[HSEsol] Ru2CoAgAl4 (R-3m), neutral Ru_{Ag} center, 32-atom supercell: electronic density of states near the Fermi level (within about 0.4 eV) = 0.168 states/eV per atom
[r²SCAN+SOC] SrScP(100) (P4/nmm), 16.6 Å thick film: electron work function = 3.15 eV
[HSE06] MnCu3Te4 (P-43m), neutral Cu_{Mn} center, 32-atom supercell: maximum spin magnetic moment on a single atom = 4.077 μ_B
[r2SCAN] Zr2PdZn2 (P4/mbm), neutral Zr_{Zn} center, 30-atom supercell: mean outward relaxation of the nearest neighbours around the defect = 0.102 Å, maximum displacement of a host atom from its unrelaxed position = 0.387 Å